When Bi2VO5 (Ama2, no. 40) is calculated with r2SCAN+rVV10, the mass density is 8.33 g/cm^3, the formation energy ΔE_cp relative to the most competing phases is 125 meV per atom and the E_coh is 4.83 eV atom⁻¹.
When PbTi3O7 (P2_1/m, no. 11) is calculated with HSE06 with spin-orbit coupling where it matters, over all directions, the electron effective mass is 3.15 m_0.